DFT results

1. Si-terminated HfSi(210) slab with SiH₂Cl adsorbed (bulk axes b < c < a): RPBE//rev-vdW-DF2 (remark: the same calculation in rev-vdW-DF2 missed its lab check) formation energy (against SiH4(g), HCl(g) and H2(g)) -1.25 eV
2. MoO(OH)Cl₂(ads) on Si-terminated MoSi₂(112), tetragonal phase: r²SCAN+rVV10//rev-vdW-DF2 (remark: the same calculation in rev-vdW-DF2 missed its lab check) formation energy (against Mo(s), HCl(g), H2O(g) and H2(g)) -4.15 eV